- NaDyO2 [Fd-3m]: r²SCAN+rVV10 conduction-band density of states effective mass 1.11 m₀, hole DOS mass 15.21 m₀, smallest vertical gap to the next band up among states near the conduction band edge 0.00 eV, minimum directional electron effective mass 0.70 m₀, electron effective mass in the heaviest direction 0.70 m₀, absolute CBM offset between spin channels 0.00 eV